DFT results

At the MACE-MPA-0 (machine-learned potential) level, tetragonal Y-Ru-Co-Ni compound Y$_8$Ru$_2$CoNi (P422, #89) shows a bulk modulus of 59 GPa.

At the DFT (PBEsol) level, orthorhombic barium strontium iridium germanide (BaSrIr$_2$Ge$_6$) (Amm2, #38) shows a density of states within about 0.2 eV of the Fermi level of 0.374 states/eV per atom.